SnIn4Te4 (Pa-3) by PET-MAD-S 1.6 (machine-learned potential) -> lowest Γ-point phonon frequency excluding acoustic modes (imaginary reported as negative) 29.71 cm^-1
Ni7V (Fm-3m) by MEAM (force field) -> lowest Γ-point phonon frequency excluding acoustic modes (imaginary reported as negative) 144.9 cm^-1
ordered Sb2S0.5Se0.5Te2 (Cm) by PET-MAD-S 1.6+D3(BJ) (machine-learned potential) -> lowest Γ-point phonon frequency excluding acoustic modes (imaginary reported as negative) 35.09 cm^-1
IrBa4Se6 (R-3c) by MACE-MPA-0 (machine-learned potential) -> lowest Γ-point phonon frequency excluding acoustic modes (imaginary reported as negative) 23.19 cm^-1
ordered PdS0.5Se0.5 (P-4m2) by GAM -> lowest Γ-point phonon frequency excluding acoustic modes (imaginary reported as negative) 85.43 cm^-1
NiCo3Ta2Si4 (C222) by SevenNet-l3i5 (machine-learned potential) -> lowest Γ-point phonon frequency excluding acoustic modes (imaginary reported as negative) -56.57 cm^-1
Al3Cu5 (P3m1) by r2SCAN -> lowest Γ-point phonon frequency excluding acoustic modes (imaginary reported as negative) 50.41 cm^-1
PbAl4Co5 (P4/mmm) by r2SCAN (remark: doubtful) -> lowest Γ-point phonon frequency excluding acoustic modes (imaginary reported as negative) 43.32 cm^-1
Mn2Fe3Ni5 (P4/mmm) by MACE-MPA-0 (machine-learned potential) -> lowest Γ-point phonon frequency excluding acoustic modes (imaginary reported as negative) 66.58 cm^-1
paraelectric thiourea (CH4N2S) by LDA -> lowest Γ-point phonon frequency excluding acoustic modes (imaginary reported as negative) -53.31 cm^-1
Ti5Pt4Al (P4/mmm) by MACE-MPA-0 (machine-learned potential) -> lowest Γ-point phonon frequency excluding acoustic modes (imaginary reported as negative) 50.74 cm^-1
ordered ZrI2.5Cl0.5 (Amm2) by rVV10 -> lowest Γ-point phonon frequency excluding acoustic modes (imaginary reported as negative) 41.36 cm^-1
Zn5SrTe6 (C2/m) by PET-MAD-S 1.6 (machine-learned potential) -> lowest Γ-point phonon frequency excluding acoustic modes (imaginary reported as negative) -44.77 cm^-1
AsN2F5 (Immm) by PET-MAD-S 1.6+D3(BJ) (machine-learned potential) -> lowest Γ-point phonon frequency excluding acoustic modes (imaginary reported as negative) -81.80 cm^-1
LaCaN (P4/nmm) by optB88-vdW -> lowest Γ-point phonon frequency excluding acoustic modes (imaginary reported as negative) 70.19 cm^-1
ordered Al0.25Ga0.75Te0.75Se0.25 (Cm) by MACE-MPA-0+D3(BJ) (machine-learned potential) -> lowest Γ-point phonon frequency excluding acoustic modes (imaginary reported as negative) 26.07 cm^-1
LuIn2 (P6/mmm) by r2SCAN -> lowest Γ-point phonon frequency excluding acoustic modes (imaginary reported as negative) 34.35 cm^-1
Au2CdSiSe4 (Pmn21) by MACE-MPA-0+D3(BJ) (machine-learned potential) -> lowest Γ-point phonon frequency excluding acoustic modes (imaginary reported as negative) 24.25 cm^-1
Cu2In3Ca2 (C2/m) by PET-OMat-S (machine-learned potential) -> lowest Γ-point phonon frequency excluding acoustic modes (imaginary reported as negative) 58.07 cm^-1
ordered CdAl1.5Ga0.5Te4 (C2) by PET-OMAD-S (machine-learned potential) -> lowest Γ-point phonon frequency excluding acoustic modes (imaginary reported as negative) 35.02 cm^-1
CuCoSb (F-43m) by PBEsol -> lowest Γ-point phonon frequency excluding acoustic modes (imaginary reported as negative) 162.4 cm^-1
BaZnCdGa2 (Imm2) by PBEsol -> lowest Γ-point phonon frequency excluding acoustic modes (imaginary reported as negative) 67.85 cm^-1
Al5Ga2P7 (R3m) by SevenNet-l3i5+D3(BJ) (machine-learned potential) -> lowest Γ-point phonon frequency excluding acoustic modes (imaginary reported as negative) 47.91 cm^-1
ordered Ag2Sn0.5Ge0.5SeTe2 (Cm) by PET-MAD-S 1.6 (machine-learned potential) -> lowest Γ-point phonon frequency excluding acoustic modes (imaginary reported as negative) 18.97 cm^-1